First-principles data

Calculations on the reaction Co(Me-amd)2* → Co(CH3NC(CH2)NCH3)(Me-amd)* + H* on Si-terminated CoSi2(111) precovered with 6.1 I per nm² (1.49 nm² cell, Me-amd: N,N'-dimethylacetamidinate) with harmonic transition-state theory on rev-vdW-DF2 (remark: this method missed its lab check on clean surfaces' barriers; an adsorbed state may be short-lived; the surface itself rearranges; the search may have missed a lower arrangement of the layer; may be too fast, as any rise to the separated fragments isn't counted) yield a log10 of the forward rate constant in s⁻¹ (200 °C) of -8.9, a log10 of the forward rate constant in s⁻¹ (300 °C) of -5.4 and a log10 of the forward rate constant in s⁻¹ (400 °C) of -2.9.
With harmonic transition-state theory on optB88-vdW//rev-vdW-DF2, we obtain for the reaction Rh(cod)(Cp)* → Rh(Cp)* + cod* on Rh(111) precovered with 5.1 H per nm² (1.57 nm² cell, cod: 1,5-cyclooctadiene) (remark: the same calculation in rev-vdW-DF2 missed its lab check on clean surfaces' barriers; DFT didn't follow the whole path; may be too fast, as any rise to the separated fragments isn't counted) a log10 of the forward rate constant in s⁻¹ (200 °C) of -0.5, a log10 of the forward rate constant in s⁻¹ (300 °C) of 2.1 and a log10 of the forward rate constant in s⁻¹ (400 °C) of 3.9.